Simulation summary

[PBEsol+D3(BJ)] monoclinic SnMgAs2 (space group Cm, #8): electronic density of states near the Fermi level (within about 0.2 eV) = 0.097 states/eV per atom